Calculated properties

- the aqueous reaction C6H16Si4 (SMILES C1[SiH]2C[SiH]3C[SiH]1C[SiH](C2)C3) + H2O → C6H18OSi4 (SMILES C[SiH]1C[SiH]2C[SiH](O)C[SiH](C1)C2), undissociated molecules at 1 mol/L in pure water, no explicit solvent: PBE0-D3(BJ)/SMD//B3LYP-D4 (remark: checked against only a few measurements) free-energy change ΔG from reactants to products at 25 °C -48.8 kJ mol⁻¹
- reaction HF + Ge(OH)(OGeH$_{3}$)$_{3}$ → GeH$_{3}$(OH) + GeF(OH)(OGeH$_{3}$)$_{2}$ in aqueous solution, undissociated solutes at 1 mol L⁻¹ in pure water, no explicit solvent molecules: ωB97M-V/SMD//B3LYP-D4 (remark: checked against only a few measurements; the continuum hydrates HF too weakly) free-energy change ΔG from reactants to products at 25 °C -26.8 kJ mol⁻¹, Δ$_{r}$E (electronic) -14.8 kJ mol⁻¹